Calculated properties

1. cesium thallium scandium fluoride (Cs₂TlScF₆) (space group I4/m, No. 87): DD-RSH-CAM with spin-orbit coupling calculated bandgap 8.15 eV
2. Eu-Zn-In compound EuZnIn (space group P6₃/mmc, No. 194): r2SCAN bulk modulus B 44 GPa
3. rock-salt SrSe: r2SCAN crystallographic density Dx 4.48 g cm⁻³, atomization energy per atom 4.54 eV atom⁻¹; vs expt.: density = 4.54 g/cm³, cohesive energy = 776 kJ/mol, or 4.02 eV per atom (heats of formation)
4. Ba-Mg-Sn compound BaMg₂Sn₂ (space group P4/nmm, No. 129): r2SCAN V/N 29.2 Å^3/atom
5. calcium lanthanum hydride (Ca₂LaH₇) (space group Imm2, No. 44): r²SCANh calculated bandgap 1.83 eV
6. Sc-Zr-Ni compound ScZrNi₂ (space group Amm2, No. 38): r2SCAN V/N 16.4 Å^3/atom
7. Sm-Mg-Rh-Hg compound SmMg₃Rh₂Hg₂ (space group P4/mmm, No. 123): r2SCAN V/N 19.0 Å^3/atom
8. mercury selenide (HgSe) (space group R-3, No. 148): HSE06 calculated min. direct gap 2.10 eV; vs expt.: HgSe (F-43m): band gap = 0.0 eV (zero-gap material)
9. cesium lithium cobalt chloride (Cs₂LiCoCl₆) (space group Pnnm, No. 58): HSE06 calculated min. direct gap 3.49 eV
10. MnNiP (space group P4/nmm): r²SCAN+rVV10 crystallographic density Dx 6.64 g cm⁻³, ΔE vs. competing phases 17 meV per atom, atomization energy per atom 4.61 eV atom⁻¹, density of states at the Fermi energy 0.44 per eV per atom
11. cesium copper beryllium fluoride (Cs₂CuBeF₆) (space group P2₁/m, No. 11): r2SCAN ΔHf -2.79 eV atom⁻¹
12. K₂SO₄ (space group P6₃mc, No. 186): DD-r²SCANH calculated bandgap 9.47 eV
13. sodium manganese bromide (Na₂MnBr₄) (space group Cmmm, No. 65): a test of r²SCAN+U+rVV10's magnetic order (no splitting calculated) average altermagnetic splitting ⟨ΔE⟩ from HSE06 0.000 eV
14. sodium copper selenide (NaCu₅Se₃) (space group P4/nmm, No. 129): HSE06 magnetic moment 0.00 μB/atom
15. NiTa₃Si₂C (space group Fd-3m, No. 227), spin polarisation off: r2SCAN crystallographic density Dx 12.08 g cm⁻³, atomization energy per atom 7.11 eV atom⁻¹, density of states at the Fermi energy 0.343 per eV per atom
16. Gd-Zn-In compound GdZn₂In (space group Pmma, No. 51): r2SCAN V/N 20.5 Å^3/atom